With DFT (r2SCAN), we obtain for Cu3Au4Zn2 (C2/m) a bandgap calculated with spin–orbit coupling (SOC) of 0.00 eV.